Ca1 O12 Ru3 (Cc); r2SCAN meta-GGA; net spin moment 0.1 μ_B/atom
K2TeBr4 (I4/mmm); r2SCAN+rVV10; net spin moment 0.0 μ_B/atom
Sc2SbO (Pmmn); r2SCAN meta-GGA; net spin moment 0.0 μ_B/atom
NaSb (P21/c); r2SCAN meta-GGA; net spin moment 0.0 μ_B/atom
Cu1 Ni1 Se2 (P-1); r2SCAN meta-GGA; net spin moment 0.0 μ_B/atom
La1 Pd5 (P6/mmm); r2SCAN meta-GGA; net spin moment 0.0 μ_B/atom
La3 O6 Y1 (R-3); r2SCAN meta-GGA; net spin moment 0.0 μ_B/atom
Ca4 Fe9 O17 (C2); r2SCAN meta-GGA (remark: the magnetic order is undecided); net spin moment 0.5 μ_B/atom
scheelite-type calcium selenate; r2SCAN meta-GGA; net spin moment 0.0 μ_B/atom
Ba1 Dy2 Ni1 O5 (Immm); HSE06 hybrid DFT (remark: 4f moments left out); net spin moment 0.0 μ_B/atom
Cd2 Hg2 Se5 Zn1 (I-4m2); r2SCAN+rVV10; net spin moment 0.0 μ_B/atom
manganese(II) molybdate (C2/c); r2SCAN+U; net spin moment 0.2 μ_B/atom